DFT results

Within DFT-r2SCAN, GaAl4As5 (I-4m2) is found to have a hole mass (harmonic mean over directions) of 0.241 m_e, a shear modulus (Hill average) of 45.36 GPa, a Young's modulus (Hill average) of 113.4 GPa, a Poisson's ratio (Hill average) of 0.250 and a Vickers hardness (empirical estimate) of 6.849 GPa. Within HSE06+D3, Ar (Fm-3m) (at 4 GPa) is found to have a mean electron mass of 0.48 electron masses. Experiment gives Ar (solid, Fm-3m) at ambient pressure an electron mass of 0.45 m_e (from Wannier series of CH3I impurity, impurity exciton spectra).